{"formula": "a-SiO2 terminated by OH at an areal density of 4.1 nm⁻²", "case": "band of the Mo-Cl stretch of Cl bonded to Mo (mixed with the skeletal bend at Mo bonded to three Cl and two O; one mode per cell) at the reacting site after the step O-H* + O-MoCl4* → (O)2MoCl3* + HCl (earlier: MoCl5 binds at O-H and loses Cl as HCl), supercell cross-section 1.5 nm²", "xc": "r2SCAN+rVV10", "remark": "one small patch, and a learned potential made the glass; the product may have lower forms", "average interatomic distance in the bonds that stretch [Å]": 2.260, "bond-parallel Cartesian force constant k_∥ between the two bonded atoms [eV/Å²]": 14.5}
{"formula": "pristine Si(001)(2×1)", "case": "band of the Si-H stretch of SiH bonded to three Si (one mode per cell) at the reacting site after the step Ge2H6(g) → Ge2H5* + H* (at neighbouring atoms of two dimers in one row (bare Si and bare Si)), supercell cross-section 2.4 nm²", "xc": "r2SCAN+rVV10", "remark": "the product may have lower forms", "average interatomic distance in the bonds that stretch [Å]": 1.495, "bond-parallel Cartesian force constant k_∥ between the two bonded atoms [eV/Å²]": 15.8}
{"formula": "β-Si3N4(0001) with 6.0 NH2 and 6.0 NH per nm²", "case": "band of the N-H stretch of hydrogen-bonded NH2 bonded to two Si (the lower in wavenumber of 2 such; one mode per cell) at the reacting site before the step N-MoCl4* + NH3 → N-MoCl3(NH2)* + HCl (earlier: MoCl5 binds at N-H and loses Cl as HCl; one surface proton had also moved), 1.5 nm² cell", "xc": "rev-vdW-DF2", "average interatomic distance in the bonds that stretch [Å]": 1.065}